First-principles data

| crystal | case | functional | remark | emission width at 0 K (hole capture at charge +2) [eV] |
|---|---|---|---|---|
| monoclinic HfO2 | H_i-W_Hf complex, spin-polarized, total moment 0 μB at charge state +3 and 1 μB at charge state +2 | HISS | the pair isn't bound at some charges; the host also self-traps holes; such values missed their lab check | 0.55 |